DFT-PBEsol run on ordered NbAs0.5P0.5(010) surface [Imm2], film 6.8 angstroms in thickness finished: DOS near E_F (about ±0.2 eV) = 0.643 states/eV per atom
optB88-vdW run on B1 NbC finished: DOS near E_F (about ±0.2 eV) = 0.371 states/eV per atom, Fermi velocity averaged over the Fermi surface = 7.973 10⁵ m/s